Crystal, Symmetry, System, Theory, Electron work function [eV]
NbMo₂SSe₅, -, two-dimensional (2D) nanosheet, DFT (r2SCAN), 5.60
Ga4NPAs2, I-42m, "(100) surface, 13.3 Å film", DFT (PBEsol), 4.74
tetragonal U₂Pd₂In (100), #127, 7.5 Å film, SOGGA, 3.65
monoclinic Y₂Cr₂C₃ (010), #12, 6.7 Å film, hybrid DFT (HSE06), 3.44
La8CuSn2, P-1, "(010) surface, 12.9 Å film", hybrid DFT (HSE06), 3.19
orthorhombic Ni₂SnSb (001), #59, 13.5 Å film, MS1, 4.40
Rh4Co, C2/m, "(001) surface, 11.2 Å film", DFT (PBEsol), 5.05
cubic Cs₂TcBr₆ (110), #225, 11.1 Å film, hybrid DFT (HSE06), 5.77
cubic CrAl₁₂ (001), #204, 3.7 Å film, hybrid DFT (HSE06), 3.94
Nb₂Se, -, "(100) surface slab, about 14 Å thick", DFT (r2SCAN), 3.95
M-terbium tantalate (010), -, 10.9 Å film, DFT (PBEsol), 5.24
PdAg3, -, "(100) film, about 12 Å thick ({0001} on the underlying hexagonal axes), with Zn for the outermost Ag", DFT (PBEsol), 4.62
Zr3Ti3Ge2Si, P-62m, "(10-10) surface, 6.1 Å film", DFT (PBEsol), 3.67
LaRh2P2, I4/mmm, "(100) surface, 8.3 Å film", DFT (PBEsol), 4.10
tetragonal ZrNi₂Si₂ (100), #139, 5.6 Å film, vdW-DF-cx, 4.37
monoclinic Nb₂W₈Mo (001), #12, 6.8 Å film, DFT (r2SCAN), 3.84